When trigonal InScYN3 (P3m1, no. 156) is calculated with r²SCAN, the mean electron effective mass is 0.49 electron masses.